DFT (r2SCAN) gives cubic Zr₃HfC₄ (Pm3̄m) (remark: doubtful: it includes the strain energy of another functional's geometry) a mixing energy relative to ZrC and HfC in the Fm3̄m structure of 2.300 meV/atom.